First-principles data

[the study of doping limits (r2SCAN+rVV10, against HSE06's band edges)] CdK₂GeSe₄ (I4̄2m): p-type doping limit above the valence-band top = 0.14 eV, n-type doping limit below the conduction-band bottom = 0.57 eV, higher doping limit = 0.57 eV
[the study of doping limits (r2SCAN+rVV10, against HSE06's band edges)] CdInBr3 (Pnma): p-type doping limit above the valence-band top = 0.80 eV, n-type doping limit below the conduction-band bottom = 1.06 eV, lower doping limit = 0.80 eV
[the study of doping limits (r2SCAN, against HSE06's band edges)] W₃Zn₂O₈ (P6₃mc): p-type doping limit above the valence-band top = 0.34 eV, n-type doping limit below the conduction-band bottom = 0.32 eV
[the study of doping limits (r2SCAN, against HSE06's band edges)] Ir₈Sc₇K₁₅O₃₀ (C2/m): p-type doping limit above the valence-band top = -1.26 eV
[the study of doping limits (r2SCAN, against HSE06's band edges)] Hf₂N₂Te (C2/c): p-type doping limit above the valence-band top = -0.44 eV, n-type doping limit below the conduction-band bottom = -0.06 eV
[the study of doping limits (r2SCAN+rVV10, against HSE06's band edges)] ordered Sr₀.₅Ca₀.₅Se (R3̄m): p-type doping limit above the valence-band top = -0.58 eV, n-type doping limit below the conduction-band bottom = -1.27 eV
[the study of doping limits (r2SCAN, against HSE06's band edges)] In₃ScCu₄Si₄S₁₆ (P4̄): p-type doping limit above the valence-band top = 1.36 eV
[the study of doping limits (r2SCAN, against HSE06's band edges)] Mg2ZnO3 (I4/mmm): p-type doping limit above the valence-band top = 0.24 eV, n-type doping limit below the conduction-band bottom = 0.83 eV
[the study of doping limits (r2SCAN, against HSE06's band edges)] Zn₂PBr (Pna2₁): p-type doping limit above the valence-band top = 0.74 eV, n-type doping limit below the conduction-band bottom = 0.95 eV, lower doping limit = 0.74 eV
[the study of doping limits (r2SCAN+rVV10, against HSE06's band edges)] BiKTe₂ (R3̄m): p-type doping limit above the valence-band top = 0.47 eV, n-type doping limit below the conduction-band bottom = 0.04 eV
[the study of doping limits (r2SCAN, against HSE06's band edges)] Er₂Rb₃SbS₆ (C2/m): p-type doping limit above the valence-band top = 0.37 eV, n-type doping limit below the conduction-band bottom = 1.94 eV
[the study of doping limits (r2SCAN+rVV10, against HSE06's band edges)] Li3Al3SiTe4Se4 (P2): p-type doping limit above the valence-band top = 1.00 eV, n-type doping limit below the conduction-band bottom = 1.34 eV, lower doping limit = 1.00 eV
[the study of doping limits (r2SCAN+rVV10, against HSE06's band edges)] ScYS₃ (Pnma): p-type doping limit above the valence-band top = -0.28 eV, n-type doping limit below the conduction-band bottom = 0.34 eV
[the study of doping limits (r2SCAN+rVV10, against HSE06's band edges)] NiAs-type magnesium selenide (P6₃/mmc): p-type doping limit above the valence-band top = -0.25 eV, n-type doping limit below the conduction-band bottom = 0.40 eV, higher doping limit = 0.40 eV
[the study of doping limits (r2SCAN+rVV10, against HSE06's band edges)] BSe (boron monoselenide) (P3̄m1): p-type doping limit above the valence-band top = -1.85 eV, n-type doping limit below the conduction-band bottom = 0.12 eV
[the study of doping limits (r2SCAN, against HSE06's band edges)] ordered Mg₀.₅Cd₀.₅S (R3̄m): p-type doping limit above the valence-band top = 0.23 eV, n-type doping limit below the conduction-band bottom = 0.06 eV
[the study of doping limits (r2SCAN, against HSE06's band edges)] TeO₃ (tellurium trioxide) (Fd3̄m): p-type doping limit above the valence-band top = 0.99 eV, n-type doping limit below the conduction-band bottom = -2.99 eV
[the study of doping limits (r2SCAN, against HSE06's band edges)] SrZrSe3 (Pnma): p-type doping limit above the valence-band top = -0.52 eV, n-type doping limit below the conduction-band bottom = -0.53 eV
[the study of doping limits (r2SCAN, against HSE06's band edges)] Ca₃Si₂Te₆ (P3̄1c): p-type doping limit above the valence-band top = 0.55 eV, n-type doping limit below the conduction-band bottom = 0.86 eV, lower doping limit = 0.55 eV
[the study of doping limits (r2SCAN, against HSE06's band edges)] ordered CsAcTa₁.₂Nb₀.₈O₇ (P4): p-type doping limit above the valence-band top = 1.47 eV
[the study of doping limits (r2SCAN+rVV10, against HSE06's band edges)] Ga₂ZnSe₂S₂ (C2): p-type doping limit above the valence-band top = 1.04 eV, n-type doping limit below the conduction-band bottom = 0.81 eV, lower doping limit = 0.81 eV
[the study of doping limits (r2SCAN+rVV10, against HSE06's band edges)] Se7S2 (C2): p-type doping limit above the valence-band top = -0.56 eV
[the study of doping limits (r2SCAN, against HSE06's band edges)] Li₇Na₂As₃ (P3̄m1): p-type doping limit above the valence-band top = -0.63 eV, n-type doping limit below the conduction-band bottom = 1.12 eV
[the study of doping limits (r2SCAN, against HSE06's band edges)] ordered Sn₀.₇₅Ge₀.₂₅O₂ (C2/c): p-type doping limit above the valence-band top = 1.23 eV, n-type doping limit below the conduction-band bottom = -2.07 eV
[the study of doping limits (r2SCAN, against HSE06's band edges)] Au₂Ca₃O₄ (C2/m): p-type doping limit above the valence-band top = 0.19 eV, n-type doping limit below the conduction-band bottom = 1.67 eV
[the study of doping limits (r2SCAN, against HSE06's band edges)] GaZnAgS₃ (C222₁): p-type doping limit above the valence-band top = 0.42 eV, n-type doping limit below the conduction-band bottom = 0.74 eV, lower doping limit = 0.42 eV
[the study of doping limits (r2SCAN+rVV10, against HSE06's band edges)] Ga₅CuS₈ (P4̄2m): p-type doping limit above the valence-band top = 0.40 eV, n-type doping limit below the conduction-band bottom = 0.76 eV, lower doping limit = 0.40 eV
[the study of doping limits (r2SCAN+rVV10, against HSE06's band edges)] ordered Sr₀.₅Ca₀.₅Se₀.₅S₀.₅ (R3m): p-type doping limit above the valence-band top = -0.47 eV, n-type doping limit below the conduction-band bottom = -1.34 eV, higher doping limit = -0.47 eV
[the study of doping limits (r2SCAN+rVV10, against HSE06's band edges)] ordered GeTe₀.₅S₀.₅ (P6₃mc): p-type doping limit above the valence-band top = -0.72 eV, n-type doping limit below the conduction-band bottom = 0.48 eV
[the study of doping limits (r2SCAN, against HSE06's band edges)] AgY₄Na₃Se₆S₂ (R3̄m): p-type doping limit above the valence-band top = 0.80 eV, n-type doping limit below the conduction-band bottom = 1.38 eV, lower doping limit = 0.80 eV
[the study of doping limits (r2SCAN, against HSE06's band edges)] AgY₄Na₃Se₄S₄ (Cm): p-type doping limit above the valence-band top = 0.78 eV, n-type doping limit below the conduction-band bottom = 1.30 eV, lower doping limit = 0.78 eV
[the study of doping limits (r2SCAN+rVV10, against HSE06's band edges)] NbS₂I₂ (C2/m): p-type doping limit above the valence-band top = -0.36 eV, n-type doping limit below the conduction-band bottom = -0.22 eV